Calculated properties

| compound | space group | system | theory | remark | result | experiment |
|---|---|---|---|---|---|---|
| Se2Si | P-3m1 | - | r2SCAN+D3(BJ) | - | energy relative to the Ibam structure 96.24 meV/atom | - |
| Ag3BaGa4 | P4/mmm | - | DFT (PBE) | - | density of states within about 0.2 eV of the Fermi level 0.485 states/eV per atom | - |
| CdO2Zn | P3m1 | - | DFT (PBEsol) | - | volume 13.8 Å³ per atom | - |
| ceria (CeO2) | Fm-3m | (111) plane strained biaxially by +1.5% | DFT (PBEsol) | - | static permittivity 30.4 | unstrained CeO2 (cubic, Fm-3m): static permittivity 26 |
| Na2O | Pn-3m | - | DFT (PBE) | - | lowest optical phonon at the zone centre (negative if imaginary) 34.27 cm⁻¹ | - |
| O3SnSr | Pm-3m | lattice parameters set to SrRuO3 values | DFT (PBEsol) | - | shear modulus (Hill average) 124.3 GPa; Young's modulus (Hill average) 321.5 GPa; elastic constant C11 496.5 GPa; elastic constant C12 140.9 GPa; elastic constant C44 97.44 GPa | - |
| Al3GaN4 | P3m1 | at 4.5 gigapascals | DFT (PBE) | - | volume 10.7 Å³ per atom | - |
| SnCuO2 | P4mm | - | PBE+D3(BJ) | doubtful | volume 15.5 Å³ per atom | - |
| Ir3NZn | Pm-3m | - | PET-OMat-S (machine-learned potential) | - | bulk modulus 238 GPa | - |
| Mg3Sb2 | P-3m1 | - | MACE-MPA-0+D3(BJ) (machine-learned potential) | - | lowest optical phonon at the zone centre (negative if imaginary) 70.24 cm⁻¹ | - |
| AlCo2Ti | P4/mmm | ε_[001] = -2.4%, uniaxial | DFT (PBE) | - | volume 12.3 Å³ per atom | - |
| CMoNNb | P3m1 | - | r2SCAN meta-GGA | - | density of states within about 0.2 eV of the Fermi level 0.299 states/eV per atom; mean Fermi velocity 3.388 10⁵ m/s | - |
| GeW | Pmma | - | r2SCAN meta-GGA | - | density of states within about 0.2 eV of the Fermi level 0.890 states/eV per atom | - |
| CoFe | Cmmm | ε_[001] = -1%, uniaxial | SCAN | - | calculated band gap 0.00 eV | unstrained CoFe (phase not stated): band gap 0 eV (metallic, no gap) |
| HfMoN2 | P-6m2 | (0001) plane strained biaxially by +2%, remaining dimensions unchanged | DFT (PBEsol) | without LO-TO splitting | top optical phonon 515 cm⁻¹ | - |
| AsCdFSi | P3m1 | - | SevenNet-l3i5 (machine-learned potential) | doubtful: it includes the strain energy of another functional's geometry | energy of formation -0.46 eV per atom | - |